## rearranged form of amorphous Al2O3 with F, then modified (O replaced by 2 F: 0.9 per nm²), recoil ejection of AlF2 from the surface, single trajectory, recoil energy 15.64 eV, whole AlF2 group kicked along the outward surface normal, 2 Al–O bonds to the surface, group's Al atom 1.32 Å below the topmost atom, 1.11 nm² cell, 0 K
r2SCAN molecular dynamics results
remark: a learned potential made the glass
rise of the AlF2 (at 67.79 fs): 3.52 Å
rise of the AlF2 (at 86.89 fs): 4.05 Å
rise of the AlF2 (at 113.53 fs): 4.52 Å